Simulation summary

Calculations on the H_i–Y_Al complex in alpha-aluminum oxide (space group R-3c) (charge +1, C1 symmetry, local vibrational mode: the highest of 3, mainly a stretch of O-H) with RPBE at r²SCAN's lattice (remark: rough, as the stretch pulls hard on its neighbours) yield a harmonic wavenumber of 3123 cm-1.

With DFT-LDA, we obtain for PbTiO3 (perovskite) (coherently strained (001) film, biaxial ε_∥ = -1%, P4mm symmetry, referred to pseudocubic axes with b ≥ a) (remark: the same calculation in PBEsol on the r2SCAN+rVV10 structure missed its lab check; functionals give different space groups) an optical permittivity along a of 7.73, an optical permittivity along b of 7.73 and an optical permittivity along c of 7.25.

Calculations on N_Si in β-silicon nitride (charge -3, C1 symmetry, local vibrational mode: the only one found about its light atoms, in a phonon gap) with DFT (r2SCAN) (remark: its lab check passed, but had no case like this; further local modes may be missing; may lie within the host's longitudinal optical band) yield an isotope shift of the harmonic wavenumber (¹⁵N in place of ¹⁴N at the defect's N) of -5.8 cm-1.

Calculations on a (001) superlattice of rock-salt SrO and BaO (3 and 1 cation planes in turn, stress-free, space group P4/mmm, pseudocubic axes a ≤ b, single domain at 0 K and fixed strain) with r²SCAN+rVV10 with PBEsol's Born charges and ε∞ (remark: not checked against measurements) yield a permittivity between fields of ±1 MV/cm (normal to the layers) of 39.0, a polarization induced by 1 MV/cm (normal to the layers) of 3.36 μC/cm² and an energy density stored at 1 MV/cm (normal to the layers) of 1.63 J/cm³.

With harmonic transition-state theory on RPBE//rev-vdW-DF2, we obtain for the reaction AlCpCl2* → AlCpCl* + Cl* on Al-terminated Al3Ti(110) a log10 of the forward rate constant in s⁻¹ (200 °C) of 11.6, a log10 of the forward rate constant in s⁻¹ (300 °C) of 11.8, a log10 of the forward rate constant in s⁻¹ (400 °C) of 12.0, a log10 of the backward rate constant in s⁻¹ (300 °C, per site at unit coverages) of 11.7 and a log10 of the reaction probability per collision from the gas (300 °C) of 0.0.

With r²SCAN+rVV10//rev-vdW-DF2, we obtain for CH3C(C)CHC(CH3)CO/Ru(0001) (remark: the same calculation in rev-vdW-DF2 missed its lab check) a formation energy (against CH4(g), H2O(g) and H2(g)) of 5.57 eV.

With scalar-relativistic ωB97M-V, we obtain for the indium–tantalum neutral-atom pair in isolation (zero of energy at infinitely separated atoms, lowest electronic state obtained) (remark: not checked against measurements) an interaction energy (0.9 Å apart) of 428.0 eV and an interaction energy (1 Å apart) of 268.7 eV.

Calculations on an isolated pair of neutral Na and Sn atoms (lowest electronic state found, head-on collision, by centre-of-mass energy) with scalar-relativistic r²SCAN (remark: not checked against measurements) yield a distance of closest approach (at 1000 eV) of 0.511 Å and a distance of closest approach (at 3000 eV) of 0.3408 Å.

Calculations on the gas-phase ion-pair formation e⁻ + TiF4(NMe3) → TiF4⁻ + NMe3⁺ + e⁻ with PBE0-D3(BJ)//ωB97X-D3(BJ) (remark: not checked against measurements) yield a thermochemical threshold energy at 0 K of 6.89 eV.

With DFT (r2SCAN), we obtain for bulk ZnO (P63mc) in which zirconium occupies 6.25% of the zinc positions (impurity density 2.6×10²¹ cm⁻³) (periodic dopants in the neutral charge state, lattice vectors of the r2SCAN-relaxed undoped host, spin-orbit effects omitted) (remark: the same calculation in HSE06 missed its lab check) an optical effective mass along c (undoped host with as many electrons in rigid bands) of 0.676 m_e and an optical effective mass perpendicular to c (undoped host with as many electrons in rigid bands) of 0.722 m_e.

With TASK on r²SCAN geometries, we obtain for bulk ZnO (P63mc) in which bromine occupies 2.78% of the oxygen positions (impurity density 1.2×10²¹ cm⁻³) (periodic dopants in the neutral charge state, lattice vectors of the r2SCAN-relaxed undoped host, spin-orbit effects omitted) (remark: not checked against measurements) a number of free electrons per dopant of 1.

Calculations on TiSi2 (space group Fddd) (C54 structure, axes b < a < c, in uniaxial strain normal to (100), lateral lattice held) with DFT (r2SCAN) yield a stiffness of the softest long-wavelength acoustic wave (at 10.5% tensile strain) of 51.0 GPa.

Calculations on the gas-phase dissociative electron attachment e⁻ + TeEtF → TeF + C2H5⁻ with CCSD(T)//ωB97X-D3(BJ) (remark: not checked against measurements) yield a thermochemical threshold energy at 0 K of 2.46 eV.

With HSE06 ΔSCF on r²SCAN geometries, we obtain for an O atom (neighbours Ga at 1.88 Å (which has 3 O), Zn at 2.07 Å (4 O), In at 2.34 Å (6 O), In at 2.39 Å (5 O); 2.88 Å from the defect) at an O vacancy holding one H (charge +1; as H on metal; the missing O was bonded to 1 In and 2 Ga; nearest metals Ga at 1.8 Å, Ga at 2.0 Å, In at 2.5 Å, In at 3.2 Å and Zn at 3.2 Å) in non-crystalline InGaZnO4 formed by cooling at 270 kelvin per picosecond (remark: not checked against measurements; a learned potential made the glass; includes a lasting rearrangement of the glass; without the cell's charged background, about 0.2 eV higher per unit of positive charge) a core-level O 1s binding-energy shift (relative to its element's mean in the defect-free film) of 0.48 eV.

With rev-vdW-DF2//r²SCAN+rVV10, we obtain for HfCl4 adsorbed on a full inhibitor layer of 1,2,4-triazole (bound by triazole → C2H3N3*; 2.7 per nm²), less one molecule per cell, on bare W(110) (1.48 nm² cell) (remark: not checked against measurements) a molecular adsorption energy (negative if bound) of -3.04 eV.

Calculations on the reaction Ru(EtCp)(dmpd) → C14H19Ru* + H* (by C-H scission; Ru(EtCp)(dmpd) = (2,4-dimethylpentadienyl)(ethylcyclopentadienyl)ruthenium) on bare Mo(110) surface (1.12 nm² periodic slab model) with r²SCAN+rVV10 (remark: this method missed its lab check on barriers; a lower path may exist; crowded by its periodic images; the adsorbed molecule has a nearly broken bond) yield an activation barrier (from the adsorbed state) of 0.73 eV.